At the HSE06 on r2SCAN geometries level, an In atom (neighbours O at 2.13, 2.15, 2.17, 2.18, 2.22 and 2.45 Å; nearest metal In at 3.22 Å; 4.48 Å from the defect) at an O vacancy (charge +1; the missing O was bonded to 2 In and 1 Zn; nearest metals In at 2.0 Å, In at 2.0 Å, Zn at 2.2 Å, Zn at 3.1 Å and Ga at 3.1 Å) in reduced-density amorphous InGaZnO<sub>4</sub> (ρ = 5.24 g cm⁻³) (remark: not checked against measurements; a learned potential made the glass; this method's Ga and In couplings were 30 to 70% too small in two measured radicals; the isotropic part lacks core polarization; this form is never the stable one in HSE06) shows an a<sub>iso</sub>(¹¹⁵In) of 82.2 MHz, a smallest-magnitude eigenvalue of the In-115 hyperfine matrix of 80.4 MHz, an intermediate-magnitude principal value of the ¹¹⁵In hyperfine tensor of 80.9 MHz and a largest-magnitude principal value of the ¹¹⁵In hyperfine tensor of 85.3 MHz.